First-principles data

HfVB$_{4}$ (P6/mmm, #191) | r²SCAN | room-temperature resistivity: 8.9 micro-ohm cm
Hf$_{2}$ZrC$_{3}$ (P-3m1, #164) | r²SCAN | room-temperature resistivity: 14.5 micro-ohm cm
ZrWSi (Pnma, #62) | r²SCAN | room-temperature resistivity: 30.9 micro-ohm cm